Formula	System	Functional	Remark	Transition level above valence band of 4H-SiC (0/-1) [eV]	Transition level below conduction band of 4H-SiC (0/-1) [eV]	Transition level above valence band of amorphous SiO2 (0/-1) [eV]	Transition level below conduction band of amorphous SiO2 (0/-1) [eV]
C on Si's site near the interface of nitrided SiO2 on the polar faces of 4H-SiC	1.1 Å into the 4H-SiC from interface 2, the C face, (000-1), of 4H-SiC against nitrided SiO2, at a site bonded to 2 C + 2 N	HSE06	one site in one model; includes a wider rearrangement of the stack; this method missed its lab check	1.80	1.34	4.08	3.39